Calculated properties

When Sb4SeTe5 (R-3m, no. 166) is calculated with vdW-DF3-opt1, the ΔHf is -0.15 eV atom⁻¹.
We ran SOGGA on TiNbP2 (P-3m1, no. 164) and found that its atomic volume is 15.1 Å³/atom.
When CsLi5Bi2 (P3m1, no. 156) is calculated with HSE06, the atomic volume is 28.5 Å³/atom.
When Ag3NbSeTe3 (R3m, no. 160) is calculated with PBEsol, the static relative permittivity is 8.1.